First-principles data

cation–anion codoped Pca2₁ Hf0.5Zr0.5O2 (Gd on 12.5% of cation sites, F on 6.25% of anion sites), zero stress, single Hf14Zr14Gd4O60F4 SQS, homogeneous polarization switching via Pbcm, O ions crossing the cation planes | HSE06 on r²SCAN+rVV10 geometries (remark: not checked against measurements) | transition-state energy for polarization switching, relative to the initial polar state 164.4 meV per formula unit
ZrO2 in the polar orthorhombic Pca2_1 structure with N substituted on 1.56% and Cl on 1.56% of the anion sites, zero stress, Zr32O62NCl supercell, lowest-energy unconstrained polarization switching path found for 32 formula units | HSE06 on r²SCAN+rVV10 geometries (remark: not checked against measurements) | transition-state energy for polarization switching, relative to the initial polar state 40.7 meV per formula unit
Hf0.5Zr0.5O2 (Pca2₁) doped with Sn at 6.25% of the cation sublattice, (111)-oriented film at -2% biaxial strain, single Hf15Zr15Sn2O64 special quasirandom structure, lowest unconstrained polarization-switching path found for 32 formula units | HSE06 on r²SCAN+rVV10 geometries (remark: not checked against measurements) | transition-state energy for polarization switching, relative to the initial polar state 28.9 meV per formula unit
wurtzite AlN with Mg on 8.33% of the cation sites and Hf on 8.33% of the cation sites, (0001) film at +1% biaxial strain, one quasi-random Al40Mg4Hf4N48 cell, lowest unconstrained path found for polarization reversal in 48 formula units | HSE06 on r²SCAN+rVV10 geometries (remark: not checked against measurements) | transition-state energy for polarization switching, relative to the initial polar state 74.1 meV per formula unit
Gd-doped polar orthorhombic HfO2 (Pca2₁) with Gd on 12.5% of cation sites and charge-compensating vacancies on 3.12% of O sites, (111)-oriented film at -2% biaxial strain, single Hf28Gd4O62 special quasirandom structure, lowest unconstrained polarization-switching path found for 32 formula units | DFT (PBEsol) (remark: not checked against measurements) | transition-state energy for polarization switching, relative to the initial polar state 50.3 meV per formula unit
La-doped polar orthorhombic ZrO2 (Pca2₁) with La on 6.25% of cation sites and charge-compensating vacancies on 1.56% of O sites, Zr30La2O63 SQS (one configuration), (111) film strained biaxially by 0%, collective polarization reversal with role reversal of polar and spacer layers | DFT (PBEsol) (remark: not checked against measurements) | transition-state energy for polarization switching, relative to the initial polar state 33.5 meV per formula unit | energy of the polarization-reversed state with respect to the starting state, for a fixed dopant arrangement 25.0 meV per formula unit | P_s along c (ΔP/2) 45.8 μC/cm²
wurtzite AlN with O on 6.25% of the anion sites and compensating vacancies on 2.08% of the cation sites, (0001) film at -3% biaxial strain, Al47N45O3 cell, lowest unconstrained path found for polarization reversal in 48 formula units | DFT (PBEsol) (remark: not checked against measurements) | transition-state energy for polarization switching, relative to the initial polar state 95.4 meV per formula unit
Sr-doped polar orthorhombic (Pca2_1) ZrO2 with Sr on 3.12% of cation sites, compensating vacancies on 1.56% and uncompensated vacancies on 3.12% of the O sites, unstressed, one Zr31SrO61 SQS, uniform polarization inversion, polar → tetragonal → reversed polar | r2SCAN meta-GGA (remark: not checked against measurements) | transition-state energy for polarization switching, relative to the initial polar state 38.6 meV per formula unit | energy of the polarization-reversed state with respect to the starting state, for a fixed dopant arrangement 32.0 meV per formula unit | P_s along c (ΔP/2) 43.8 μC/cm²
polar orthorhombic (Pca21) ZrO2 with Ge on 3.12% of the cation sites and Ce on 3.12% of the cation sites, stress-free, one quasi-random Zr30GeCeO64 cell, uniform polarization reversal with the polar and spacer layers swapping roles | DFT-LDA (remark: not checked against measurements) | transition-state energy for polarization switching, relative to the initial polar state 21.0 meV per formula unit | energy of the polarization-reversed state with respect to the starting state, for a fixed dopant arrangement 2.0 meV per formula unit | P_s along c (ΔP/2) 50.8 μC/cm²
Sr-doped polar orthorhombic Hf0.5Zr0.5O2 (Pca2₁) with Sr on 3.12% of cation sites and charge-compensating vacancies on 1.56% of O sites, (001)-oriented film at -1% biaxial strain, single Zr16Hf15SrO63 special quasirandom structure, lowest unconstrained polarization-switching path found for 32 formula units | r²SCAN+rVV10 (remark: not checked against measurements) | transition-state energy for polarization switching, relative to the initial polar state 32.8 meV per formula unit
wurtzite BeO containing 16.7 at.% magnesium relative to total cations, 0 GPa, one Be40Mg8O48 quasirandom supercell, lowest of the unconstrained ferroelectric switching paths found, 48 formula units | r²SCAN+rVV10 (remark: not checked against measurements) | transition-state energy for polarization switching, relative to the initial polar state 43.0 meV per formula unit
Sc-doped polar orthorhombic HfO2 (Pca2₁) with Sc on 6.25% of cation sites and charge-compensating vacancies on 1.56% of O sites, (001) thin film, in-plane biaxial strain -2%, one Hf30Sc2O63 quasirandom supercell, homogeneous ferroelectric switching along the Pbcm path in which O²⁻ penetrates the cation planes | DFT-LDA (remark: not checked against measurements) | transition-state energy for polarization switching, relative to the initial polar state 141.3 meV per formula unit | energy of the polarization-reversed state with respect to the starting state, for a fixed dopant arrangement 1.6 meV per formula unit | P_s along c (ΔP/2) 67.0 μC/cm²
wurtzite AlN with Be on 4.17% of the cation sites and Ti on 4.17% of the cation sites, stress-free, one quasi-random Al44Be2Ti2N48 cell, uniform polarization reversal through the layered hexagonal structure | DFT (PBEsol) (remark: not checked against measurements) | transition-state energy for polarization switching, relative to the initial polar state 164.2 meV per formula unit | energy of the polarization-reversed state with respect to the starting state, for a fixed dopant arrangement -0.2 meV per formula unit | P_s along c (ΔP/2) 133.0 μC/cm²
wurtzite GaN with Li on 8.33% of the cation sites and P on 8.33% of the cation sites, stress-free, one quasi-random Ga40Li4P4N48 cell, uniform polarization reversal through the layered hexagonal structure | r²SCAN+rVV10 (remark: not checked against measurements) | transition-state energy for polarization switching, relative to the initial polar state 360.5 meV per formula unit | energy of the polarization-reversed state with respect to the starting state, for a fixed dopant arrangement 8.9 meV per formula unit | P_s along c (ΔP/2) 136.4 μC/cm²
wurtzite GaN with In on 8.33% of the cation sites, (0001) film at +1% biaxial strain, one quasi-random Ga44In4N48 cell, lowest unconstrained path found for polarization reversal in 48 formula units | DFT-LDA (remark: not checked against measurements) | transition-state energy for polarization switching, relative to the initial polar state 113.2 meV per formula unit
Ca-doped polar orthorhombic HfO2 (Pca2₁) with Ca on 6.25% of cation sites and charge-compensating vacancies on 3.12% of O sites, Hf30Ca2O62 SQS (one configuration), (111) film strained biaxially by -2%, collective polarization reversal with role reversal of polar and spacer layers | HSE06 on r²SCAN+rVV10 geometries (remark: not checked against measurements) | transition-state energy for polarization switching, relative to the initial polar state 62.2 meV per formula unit